With ωB97M-V//r2SCAN+rVV10, we obtain for the reaction Ga* + 3 F* + 3 HCl(g) → GaCl3(g) + 3 HF(g) at the added Ga atom (originally bonded to 6 F) on GaF$_3$(01$\bar{1}$2) with one added GaF$_3$ unit (2.01 nm² supercell) (remark: r2SCAN+rVV10 missed its lab check on which materials etch) an overall reaction energy, normalized per atom removed of 1.61 eV.

Calculations on bis(ethylcyclopentadienyl)ruthenium adsorbed on a full inhibitor layer of (dimethylamino)trimethylsilane (bound by SiMe3(NMe2) + H* → SiC3H9* + C2H7N; 3.4 per nm²) on OH-terminated amorphous InGaZnO$_4$ (6.9 OH nm⁻²) (surface cell area 1.16 nm²) with r2SCAN+rVV10 (remark: not checked against measurements; crowded by its periodic images; one patch of a glass that a learned potential made; the slab has a lower form) yield a non-dissociative adsorption energy (negative if bound) of -0.69 eV.

Calculations on a Ga dangling bond (backed by three N) with added OH near the interface of SiO2 on the polar faces of GaN (in the GaN, 0.7 Å away from interface 1 with SiO$_2$, gallium face (0001)) with HSE06 (remark: one site in one model; the site was built around H, so may be tight; a lower structure may be missing; the defect moves or rebonds away from this site; not checked against measurements) yield a passivation reaction energy (negative if exothermic) exchanging atoms with O2 molecules and H2 molecules (Fermi level at mid-gap of GaN) of -3.85 eV and a passivation reaction energy (negative if exothermic) from H2O, releasing 1/2 H2 (Fermi level at mid-gap of GaN) of -1.23 eV.

Calculations on the reaction CHCHCHC(CH)CHC* + O* → CCHCHC(CH)CHC* + OH* on Rh(111) with optB88-vdW//rev-vdW-DF2 (remark: the same calculation in rev-vdW-DF2 missed its lab check) yield a barrier height from the separately adsorbed reactants of 1.51 eV.

Calculations on Bi on the Hf sublattice at the 180° domain boundary on (010) in polar orthorhombic Hf$_{0.5}$Zr$_{0.5}$O$_2$ (Pca2_1, No. 29) (tetragonal distortion in antiphase across a Pbca-like boundary, polar layers not offset, cation planes alternating along the c axis, net charge -1, defect at nonpolar parent coordinates (0, 0, 0), 53 Å² of boundary per defect) with PBEsol on r2SCAN+rVV10 geometries (remark: not checked against measurements; uncorrected for its images' field, which can attract the wall) yield a defect binding energy at the domain wall, where positive values favor binding of 0.067 eV and a magnitude of ΔE between the domains on either side of the wall of 0.000 eV.

With a collision-limit estimate on ωB97M-V//PBE0-D3(BJ), we obtain for the gas-phase reaction ReCp(CO)2(PF3) → ReCp(CO)(PF3) + CO (remark: not checked against measurements) an upper bound on log10(k∞/s⁻¹) at 200 °C of -12.9, an upper bound on log10(k∞/s⁻¹) at 300 °C of -7.5 and an upper bound on log10(k∞/s⁻¹) at 400 °C of -3.7.

Calculations on aqueous-phase scission of the scandium–oxygen bond in ScF$_2$(H$_2$O)-OSc(OH)$_2$(H$_2$O) (a molecular model for Sc$_2$O$_3$) by the OH⁻ ion (with 3 extra water molecules treated explicitly, 1 mol L⁻¹ etchant, via hydrolysis) with ωB97M-V/SMD//B3LYP-D4 (remark: this method missed its lab check; includes the metal's uptake of water; the metal may hold too few waters; forms with a further bridge, which can be much lower, were left out) yield an electronic complexation energy (reactant complex minus separated reactants) of -199.5 kJ/mol, a ΔE‡ for Sc–O cleavage relative to separated reactants of -153.0 kJ/mol and a product complex (PC) electronic energy relative to infinitely separated reactants of -154.7 kJ/mol.

With r2SCAN+rVV10, we obtain for a loss peak (mostly the antisymmetric C-H stretch of CH3 bonded to N) in the infrared difference spectrum (after less before, reacting groups only, field normal to the surface, 20 cm-1 line width) of the step NMe2* + H* → HNMe2 (earlier: HNMe2 dissociates at a bond to H) on bare Ru(0001) (1.0 nm² cell) (remark: not checked against measurements; the product may have lower forms) a lost infrared intensity, normalised to one cell and quoted for a single line of matching height of 1.4 km/mol.

With r2SCAN+rVV10, we obtain for the etch step (*O)3Zr(OH) + HF(g) + H2O(g) → (*O)3ZrF + H2O(g) + H2O(g) (HF replacing OH, with H2O as the proton's relay; Zr in place of the reacting Si atom) on hydroxylated (101) face of α-cristobalite (SiO$_2$) bearing 4.9 Q³ silanols per nm² (cell area 1.63 nm²) a r(Zr–F) (newly formed bond, product) of 1.92 Å.

Calculations on the reaction O-H* + Hf(MeCp)2Me(OMe) → O-Hf(MeCp)2Me* + MeOH (Hf(MeCp)2Me(OMe) = methoxo(methyl)bis(methylcyclopentadienyl)hafnium) at a full inhibitor layer of acetylacetone (enol) (bound by Hacac + OH* → C5H7O2* + H2O; 3.3 per nm²) on OH-terminated amorphous HfO$_2$ (6.7 OH nm⁻²) (surface cell area 1.19 nm², p = 10 Pa) with transition-state theory on rev-vdW-DF2//r2SCAN+rVV10 (remark: not checked against measurements; a higher saddle may lie on the way; a lower path may exist; a spectator ligand has slipped on or left its metal; a surface atom is drawn up, over an unknown barrier; an unconfirmed saddle; one patch of a glass that a learned potential made; with estimated vibrations) yield a log10 of the site-normalised net rate (s⁻¹) at 150 °C, parallel reactions not considered of -35.6, a log10 of the site-normalised net rate (s⁻¹) at 250 °C, parallel reactions not considered of -29.6 and a log10 of the site-normalised net rate (s⁻¹) at 350 °C, parallel reactions not considered of -25.5.

With RPBE on rescaled r2SCAN geometries, we obtain for a free-standing 0.63 nm diameter [110] nanowire of niobium (Nb) in Im$\bar{3}$m, No. 229 (8 atoms per unit cell) a g(E$_F$), electronic density of states per atom at the Fermi level of 0.803 states/(eV atom).

With r2SCAN + Landauer transport, we obtain for the interstitially N-doped (101) twin boundary of C54-TiSi$_2$ (solute density 2.49 per nm², axis labels chosen so that a < b < c) (remark: this method missed its lab check on pure metals' clean boundaries; may not be converged) an additional specific resistance due to the solute of 0.442 fΩ m², an areal resistance of 1.42 fΩ m², a mean electron reflection probability of 47.8 % and an area-normalized Landauer conductance of 0.3359 ×10¹⁵ S/m².

With r2SCAN+rVV10 on rescaled rev-vdW-DF2 geometries, we obtain for C-substituted Ta(110) (one host atom replaced in the top layer) (relaxed C position: off-site) (remark: the same calculation in rev-vdW-DF2 missed its lab check on pure metals) a ΔE$_{sub}$ for C replacing Ta, with μ(C) = E(CH$_4$, gas) − 2 E(H$_2$, gas) and μ(Ta) = E(solid Ta) per atom of 1.44 eV and a solute segregation energy (zero at the corresponding site 4.6 Å deep, negative where this site is more stable) of -1.68 eV.

Calculations on platinum tribromide (PtBr$_3$) in R$\bar{3}$, No. 148 with rev-vdW-DF2 yield a shortest Br-Pt interatomic distance of 2.468 Å.

Calculations on chlorine incorporated in place of oxygen in an amorphous In-Zn-O network (In-to-Zn ratio of 1 to 1) with r²SCAN (remark: a learned potential made the glass; not checked against measurements; the sites that gave a value needn't be typical) yield a σ(ΔE$_{rxn}$) over sites for filling V_O from ½Cl$_2$ (q = 0 → +1, E$_F$ = E$_C$) of 0.37 eV and a σ(ΔE$_{rxn}$) over sites for filling V_O from ½Cl$_2$ (q = +2 → +1, E$_F$ = E$_C$) of 0.46 eV.

Calculations on the reaction [C5H7O2]* + Mo(NtBu)2(NMe2)2 → NMe2* + [C5H7O2]Mo(NtBu)2(NMe2)* (Mo(NtBu)2(NMe2)2 = bis(tert-butylimido)bis(dimethylamido)molybdenum) at a full inhibitor layer of acetylacetone (enol) (bound by Hacac → C5H7O2* + ½ H2; 3.4 per nm²), less one molecule per cell, on bare TiN(100) (1.78 nm² cell) with r2SCAN+rVV10 (remark: not checked against measurements; other bonds change too) yield a reaction energy from the separated reactants to the adsorbed products of 0.34 eV.